Simulation summary

When rhombohedral Si₇P in R3̄m, rhombohedral (far pair) is calculated with r²SCAN (remark: doubtful: it includes the strain energy of another functional's geometry), the pair interaction energy E_int (negative values indicate attraction) is 0.041 eV.
When monoclinic Sn₉Se₁₆Cl₂ in C2/m, monoclinic (middle pair) is calculated with MACE-MPA-0+D3(BJ) (machine-learned potential), the pair interaction energy E_int (negative values indicate attraction) is 0.064 eV.
When trigonal Sr₃In₆PbAs₅ in P31m, trigonal (close pair) is calculated with LDA (remark: doubtful: it includes the strain energy of another functional's geometry), the pair interaction energy E_int (negative values indicate attraction) is -0.119 eV.
When orthorhombic Na₄Cu₂Ti₂S₇Cl in Pmm2, orthorhombic (middle pair) is calculated with GGA-PBEsol (remark: doubtful: the cells may differ in a second way, such as a distortion that only some of them made, so their differences needn't come from the stated change), the pair interaction energy E_int (negative values indicate attraction) is 0.055 eV.
We ran PET-OMAD-S (machine-learned potential) on trigonal AlSi₅Ge₆ in P3m1, trigonal (close pair) and found that its pair interaction energy E_int (negative values indicate attraction) is 0.584 eV.
We ran PBE+D3 on trigonal Al₇SnTe₂Se₂S₄ in P3m1, trigonal (close pair) (remark: doubtful: it includes the strain energy of another functional's geometry) and found that its pair interaction energy E_int (negative values indicate attraction) is 0.375 eV.
We ran r²SCAN on In2Si25C27 in Imm2 (middle pair) (remark: doubtful) and found that its pair interaction energy E_int (negative values indicate attraction) is -0.279 eV.
We ran AM05 on Y4Sc2In2SN7 in Imm2 (far pair) (remark: doubtful: it includes the strain energy of another functional's geometry) and found that its pair interaction energy E_int (negative values indicate attraction) is 0.168 eV.
We ran r²SCAN on monoclinic Na₅MgAg₂O₄ in C2, monoclinic (close pair) (remark: doubtful: it includes the strain energy of another functional's geometry) and found that its pair interaction energy E_int (negative values indicate attraction) is -0.361 eV.
We ran MACE-MPA-0 (machine-learned potential) on monoclinic AlPb₅S₂Se₂Te₂ in Cm, monoclinic (far pair) and found that its pair interaction energy E_int (negative values indicate attraction) is 0.625 eV.
We ran MACE-MPA-0 (machine-learned potential) on triclinic Ga₃Al₉O₁₆N₂ in P1, triclinic (close pair) and found that its pair interaction energy E_int (negative values indicate attraction) is 0.520 eV.
When trigonal InGe₁₄Si₃ in P31m, trigonal (middle pair) is calculated with MACE-MPA-0 (machine-learned potential) (remark: doubtful: the cell, or its vacuum, may be too small for this result), the pair interaction energy E_int (negative values indicate attraction) is -0.081 eV.